{"compound": "ScCl3", "space_group": "Pm-3m, cubic", "method": "DFT (r2SCAN)", "lowest optical phonon at the zone centre (negative if imaginary) [cm⁻¹]": 79.96, "mean electronic relative permittivity": 3.279, "long-wavelength refractive index (mean over directions)": 1.811, "birefringence (extraordinary less ordinary index)": 0.000}
{"compound": "IrTi2Ge5", "space_group": "C222, orthorhombic", "method": "DFT-PBEsol", "lowest optical phonon at the zone centre (negative if imaginary) [cm⁻¹]": 55.74}
{"compound": "HfLi2I6", "space_group": "R-3, rhombohedral", "method": "HSE06+D3", "lowest optical phonon at the zone centre (negative if imaginary) [cm⁻¹]": 46.61}
{"compound": "trigonal Se", "space_group": "P3121, trigonal", "system": "+1.12% shear strain between [0001] and [1-100]", "method": "PET-MAD-S 1.6+D3(BJ) (machine-learned potential)", "lowest optical phonon at the zone centre (negative if imaginary) [cm⁻¹]": 94.19}
{"compound": "ordered Si0.5Ge0.5", "space_group": "P3m1, trigonal", "system": "+3% biaxial strain in the (0001) plane", "method": "DFT (r2SCAN)", "lowest optical phonon at the zone centre (negative if imaginary) [cm⁻¹]": 61.53}
{"compound": "Zr2VAl3", "space_group": "R-3m", "method": "PET-OMat-S (machine-learned potential)", "lowest optical phonon at the zone centre (negative if imaginary) [cm⁻¹]": 113.9}
{"compound": "A15 SnV3", "system": "-1% uniaxial strain along [110]", "method": "PET-MAD-S 1.6 (machine-learned potential)", "lowest optical phonon at the zone centre (negative if imaginary) [cm⁻¹]": 77.96}
{"compound": "In4PBi3", "space_group": "P-43m, cubic", "system": "on the lattice of In4AsBi3", "method": "DFT-PBEsol", "lowest optical phonon at the zone centre (negative if imaginary) [cm⁻¹]": 27.97}